Calculated properties

amorphous In-Ga-Zn-O (In:Ga:Zn = 3:1:2), Ga atom (with a share of the trapped electrons; neighbours O at 1.88, 1.89 and 1.94 Å; nearest metal Zn at 2.75 Å; 1.46 Å from the defect) at an O vacancy (charge 0; the missing O was bonded to 2 In, 1 Ga and 1 Zn; nearest metals Ga at 1.5 Å, In at 1.9 Å, Zn at 2.0 Å, In at 2.6 Å and Ga at 3.0 Å); HSE06 ΔSCF on r2SCAN geometries (remark: not checked against measurements; a learned potential made the glass); core-level Ga 2p binding-energy shift (relative to its element's mean in the defect-free film): -0.55 eV
zinc blende Al0.67Sc0.33N with Hf on 18.8% of the cation sites and compensating vacancies on 6.25% of the cation sites, stress-free, one quasi-random Al20Sc16Hf9N48 cell; DFT (PBEsol) (remark: not checked against measurements); lattice constant a: 4.653 Å
reaction Ti(CH3CH(CH3)O)* + H* → Ti* + CH3CH(CH3)OH* on Si-terminated C54-TiSi2(111); r2SCAN+rVV10//rev-vdW-DF2 (remark: this method puts whole depositions too far uphill); reaction energy (each species adsorbed separately): 1.79 eV
amorphous In-Ga-Zn-O (In:Ga:Zn = 1:4:1), Ga atom (bonded to 5 O; to 4 O without the defect; 3.98 Å from the defect) at interstitial H (charge -1; as H on metal; nearest metals Ga at 1.6 Å, Ga at 2.5 Å, In at 2.7 Å, Ga at 2.9 Å and Ga at 3.4 Å); DFT (r2SCAN) (remark: such values missed their lab check; a learned potential made the glass; usually not the lowest form at this charge); quadrupole coupling C_Q of ⁷¹Ga: -19.8 MHz; field-gradient asymmetry η: 0.48
F on O's site in amorphous In-Ga-Zn oxide (In:Ga:Zn = 1:3:2), at an O site originally bonded to Ga at 1.85 Å, In at 2.06 Å, In at 2.12 Å, Zn at 2.47 Å; HISS (remark: a learned potential made the glass; not checked against measurements; one site in one model); reaction energy of filling the O vacancy (negative if favourable) (from ½F2, charge 0 when empty and +1 when filled, Fermi level at the conduction band minimum): -3.48 eV; reaction energy of filling the O vacancy (negative if favourable) (from ½F2, charge +2 when empty and +1 when filled, Fermi level at the conduction band minimum): -5.49 eV
gas-phase reaction Ge(OMe)4 + HF → GeF(OMe)3 + MeOH; ωB97M(2)//PBE0-D3(BJ) (remark: not checked against measurements); reaction enthalpy at 298 K: -24.1 kJ/mol
gas-phase dissociative electron attachment e⁻ + Hf(NMe2)(OMe) → Hf(OMe) + NMe2⁻; B2GP-PLYP-D3(BJ)//ωB97X-D3(BJ) (remark: not checked against measurements); thermochemical threshold energy at 0 K: 3.53 eV
polar orthorhombic (Pca21) HfO2 with Ti on 6.25% of the cation sites, (111) film at -3% biaxial strain, one quasi-random Hf30Ti2O64 cell, uniform polarization reversal with oxygen crossing the cation planes, through Pbcm; DFT (PBEsol) (remark: not checked against measurements); switching barrier: 120.8 meV per formula unit; energy of the reversed state relative to the start, with the dopants left in place: -4.8 meV per formula unit; spontaneous polarization (half the charge switched along c): 65.6 μC/cm²
amorphous HfO2 with 6.7 OH per nm², MoO2Cl2 adsorbed on a full inhibitor layer of trimethoxy(propyl)silane (bound by Si(nPr)(OMe)3 + H* → SiC5H13O2* + CH4O; 2.5 per nm²), less one molecule per cell,, 1.19 nm² cell, gas at 10 Pa; transition-state theory on HSE06-D3(BJ)//r2SCAN+rVV10 (remark: not checked against measurements; one patch of a glass that a learned potential made; with estimated vibrations); log10 of the equilibrium fractional coverage by the intact molecule, ignoring reactions (400 °C): -0.8
β-Si3N4(0001) with 6.0 NH2 and 6.0 NH per nm², etch step (*N)SnF3 + HF(g) + H2O(g) → *NH + H2O(g) + SnF4(g) (HF breaking the last Sn-N back bond, with H2O as the proton's relay; once the site has reacted with 2 HF; Sn in place of the reacting Si atom; the site also has a dative bond to *NH; the site also has a dative bond to *NH2), 1.50 nm² cell; RPBE//r2SCAN+rVV10 (remark: r2SCAN+rVV10 missed its lab check on barriers; a higher saddle may lie on the way; the saddle covers only part of the step); activation barrier (from the adsorbed state): 1.69 eV; transition-state energy (relative to the separated reactants): 0.96 eV; reverse barrier (from the adsorbed products): 2.35 eV; overall barrier (largest rise from any state to a later one, desorption included): 1.69 eV
hydroxylated (101) surface of α-cristobalite SiO2, 4.9 OH nm⁻², all single silanols, reaction O-InMe2* + O3 → O-InMe(CH2-OOOH)* (oxidant's insertion; following O-H* + InMe3 → O-InMe2* + CH4; the grafted In is bonded to one O and one OH of the surface), slab model with a 1.63 nm² lateral cell; r2SCAN+rVV10 (remark: an electron probably moves on adsorption; the surface has already gained unpaired spins); zero-point correction to the activation barrier (from the adsorbed state): -0.19 eV; zero-point correction to the adsorption energy before reaction: 0.05 eV
half-Heusler BiCuMg; r2SCAN + Boltzmann transport with electron-phonon scattering (remark: this method missed its lab check); phonon-limited resistivity at 295 K: 17.5 μΩ cm; electron mean free path at 295 K, as ρλ over the phonon-limited resistivity: 20.2 nm
Si on an inner site of N in free-standing monolayer WSi2N4; r2SCAN+rVV10 (remark: the same atoms are lower as another defect; not checked against measurements); formation energy when neutral (from diamond-structure Si and N2 gas): 7.58 eV
atomic Cu adsorbed on Al-terminated θ-CuAl2(001) precovered with 21.9 Cu per nm², slab area 1.46 × 10⁻¹⁴ cm² per cell; optB88-vdW//rev-vdW-DF2 (remark: the same calculation in rev-vdW-DF2 missed its lab check on clean surfaces; the surface itself rearranges; the layer rearranges into a lower form than its reference; the layer has a lower arrangement that the search missed; the layer is metastable); formation energy (against Cu(s)): 0.52 eV; change in adsorption energy from the clean surface (positive if weaker): 0.16 eV
wurtzite AlN doped with 4.17% B on the cation sites, (0001) film, -3% biaxial strain, one Al46B2N48 SQS; DFT-LDA (remark: not checked against measurements); static permittivity perpendicular to c (at fixed strain): 7.80; static permittivity along c (at fixed strain): 9.17
gas-phase dissociation Sn(OtBu)4 → Sn(OtBu)3 + OtBu; B2GP-PLYP-D3(BJ)//ωB97X-D3(BJ) (remark: not checked against measurements); bond dissociation energy at 0 K: 3.44 eV
otherwise H-saturated Si(110), reaction SiH2CH3* → SiH* + CH4(g) (elimination from an adsorbed fragment; the group's CH3 leaves with one of its own H atoms) at two bonded surface atoms (Ge-SiH2CH3 and Ge-H), slab model with a 1.25 nm² lateral cell; HSE06-D3(BJ)//r2SCAN+rVV10 (remark: not checked against measurements); activation barrier (from the start of the path): 2.82 eV; reverse barrier (from the adsorbed products): 1.11 eV
splitting of an adsorbed CCCC molecule into 2 C2 adspecies on Ni/Si-terminated NiSi(111); RPBE//rev-vdW-DF2 (remark: not checked against measurements); reaction energy (each species adsorbed separately): -0.17 eV
the product complex of the gas-phase ligand exchange NbF5 + Si2H6 → NbHF4 + SiH3SiH2F, singlet; PW6B95-D3(BJ)//ωB97X-D3(BJ) (remark: not checked against measurements); enthalpy at 298 K relative to the separated reactants: 12.8 kJ/mol
Ta (space group No. 229), (001)[100] shear loading, all other σij = 0; DFT (r2SCAN); distance between the Ta-Ta neighbours that the load stretches most (at 0% shear strain): 2.860 Å; distance between the Ta-Ta neighbours that the load stretches most (at 1.4% shear strain): 2.874 Å; distance between the Ta-Ta neighbours that the load stretches most (at 3.5% shear strain): 2.894 Å; distance between the Ta-Ta neighbours that the load stretches most (at 7% shear strain): 2.930 Å; distance between the Ta-Ta neighbours that the load stretches most (at 10.5% shear strain): 2.966 Å; distance between the Ta-Ta neighbours that the load stretches most (at 14% shear strain): 3.004 Å
bare Mo(110) slab, reaction acetone → C3H5O* + H* (by C-H scission), 1.12 nm² surface unit cell, gas-phase pressure of 10 Pa; transition-state theory on optB88-vdW//r2SCAN+rVV10 (remark: r2SCAN+rVV10 missed its lab check on sticking probabilities; the adsorbed molecule has a nearly broken bond); Arrhenius activation energy of the reaction from the adsorbed state (250 °C): 0.40 eV; log10 of the rate constant of the reaction from the adsorbed state in s⁻¹ (250 °C): 8.9
Mg-doped layered hexagonal ZnO (16.7% of cation sites, layers held flat), wz (0001) in-plane lattice, ε∥ = +1%, 1 SQS, Zn40Mg8O48; HSE06 on r2SCAN+rVV10 geometries (remark: not checked against measurements); highest filled level relative to the wurtzite film's (aligned at the anions): 0.11 eV; lowest empty level relative to the wurtzite film's (aligned at the anions): 0.46 eV
Be-doped rock-salt MgO (4 Be replacing Mg in 16 formula units), lowest arrangement found, stress-free, space group Pmn21, pseudocubic axes a ≤ b ≤ c, single domain at 0 K and fixed strain; DFT (PBEsol) (remark: not checked against measurements; r2SCAN+rVV10 misses the rise in permittivity seen in real (Be,Mg)O films); permittivity between fields of ±1 MV/cm (along c): 9.08; polarization induced by 1 MV/cm (along c): 0.72 μC/cm²; energy density stored at 1 MV/cm (along c): 0.36 J/cm³
Si-terminated tetragonal MoSi2(112) with subsurface interstitial H, 1.2 H atoms/nm², lowest-energy site 2.15–4.3 Å below the surface; RPBE on rescaled rev-vdW-DF2 geometries (remark: the same calculation in rev-vdW-DF2 missed its lab check on pure metals); absorption energy (H taken from gaseous ½ H2, negative if exothermic): 1.04 eV; energy relative to H on the surface: 1.52 eV
amorphous In-Ga-Zn-O (In:Ga:Zn = 1:1:4), O atom (bonded to 1 Ga and 2 Zn; 2.83 Å from the defect) at an O vacancy holding two H (charge 0; as two H on metals; the missing O was bonded to 1 In and 3 Zn; nearest metals Zn at 1.9 Å, Zn at 2.1 Å, Zn at 2.3 Å, In at 2.6 Å and Zn at 3.1 Å); DFT (r2SCAN) (remark: not checked against measurements; a learned potential made the glass; with the core hole its sign may differ); initial-state O 1s binding-energy shift (relative to its element's mean in the defect-free film): 0.49 eV; initial-state O 1s binding-energy shift (relative to the same atom without the defect): 0.17 eV
3C-SiC, point defect Ta_C, q = +1, Ta relaxed off-site, no electron–phonon scattering, defect density 1e20 cm⁻³; HSE06 (partly with r2SCAN force constants) + T-matrix and Boltzmann transport (remark: the same calculation in r2SCAN missed its lab check on dopants that give free carriers; the defect's scattering is probably a little low; may not be converged in the phonon mesh; from a small supercell, whose images affect the defect strongly); lattice thermal conductivity at 300 K (with only the defect's force-constant change): 238 W/(m K)
m-Hf0.5Zr0.5O2 (-101) slab in vacuum (P21/c, 8 cation layers), alternating Hf and Zr planes, 2 O per surface per 35 Å² cell replaced by 2 F each; LDA on r2SCAN+rVV10 geometries (remark: not checked against measurements); surface energy (mean of both faces, relative to the crystal and free HF and H2O at 0 K): -0.4 J/m²; energy relative to the bulk monoclinic (P21/c) phase and free HF and H2O at 0 K: -121.9 meV per cation; energy change from the bare film (per O replaced by 2 F, taking up HF and giving off H2O, negative if favorable): -2.213 eV; magnitude of the difference between its faces' vacuum levels: 0.00 eV
W_5 on single-layer MoS2, before reaction with the surface; DFT (PBEsol) (remark: the same calculation in r2SCAN+rVV10 missed its lab check; rests on an intact structure that is metastable against reacting with the surface; the flat form isn't level); energy of the heaped or upright form less the flat-lying form: -2.47 eV
bare Cu(111), reaction Hf(OiPr)4 → Hf(OiPr)3* + OiPr* (Hf(OiPr)4 = tetraisopropoxohafnium) at a full inhibitor layer of acetylacetone (enol) (bound by Hacac → C5H7O2* + ½ H2; 2.7 per nm²), less one molecule per cell,, 1.48 nm² cell, gas at 10 Pa; transition-state theory on rev-vdW-DF2//r2SCAN+rVV10 (remark: not checked against measurements; a product has no bond to the surface, and might desorb; from a constrained structure, not a true saddle; the inhibitors move aside, over an unknown barrier; the product can fall back, so it assumes a further step that takes 1 s; with estimated vibrations); log10 of the net rate per site in s⁻¹, ignoring competing reactions (150 °C): -6.5; log10 of the net rate per site in s⁻¹, ignoring competing reactions (250 °C): -6.1; log10 of the net rate per site in s⁻¹, ignoring competing reactions (350 °C): -5.8
amorphous In-Ga-Zn-O (In:Ga:Zn = 2:1:2), O atom (bonded to 2 In and 1 Zn at 2.15 to 2.16 Å), pristine, quenched model 3; HSE06 on r2SCAN geometries (remark: such values missed their lab check; a learned potential made the glass); quadrupole coupling C_Q of ¹⁷O: 3.10 MHz
amorphous indium zinc oxide with an atomic In:Zn ratio of 1:1, H atom (of a hydroxyl; nearest O at 0.997 and 1.60 Å; its O has Zn at 2.01 Å (which has 4 O), In at 2.15 Å (5 O), In at 2.23 Å (7 O)) at interstitial H (charge -1; as a hydroxyl; nearest metals Zn at 2.4 Å, Zn at 2.5 Å, In at 2.5 Å, In at 2.6 Å and In at 2.7 Å); LAK on r2SCAN geometries (remark: such values missed their lab check, which had only other elements; a learned potential made the glass; it may ionize in a larger cell; metals trap two of the electrons, and in HSE06 such forms are almost never as stable as charge +1; includes a lasting rearrangement of the glass); quadrupole coupling C_Q of ²H: 0.187 MHz; field-gradient asymmetry η: 0.04
second intermediate in the aqueous cleavage of the Si-O bond of Si(OH)-O at a corner of the prism Si6O9, on the edge between its two triangles, whose other corners bear H (a cluster model of SiO2) by HF, 3 further explicit waters, etchant at 1 mol/L, associative path; at this point: adduct; ωB97M-V/SMD//B3LYP-D4; Si-O Wiberg bond order (bond to the leaving group): 0.33; intrinsic atomic orbital charge on the central Si: 1.93 e; intrinsic atomic orbital charge on the leaving O: -0.86 e; Si-F Wiberg bond order (new bond): 0.53